PET-OMat-S (machine-learned potential) run on Si3C in P-4m2, under biaxial strain of +1.6% in the (001) plane finished: E_strained − E_unstrained = 3.974 meV per atom, average of the two in-plane principal stresses (tension taken as positive) = 2.696 GPa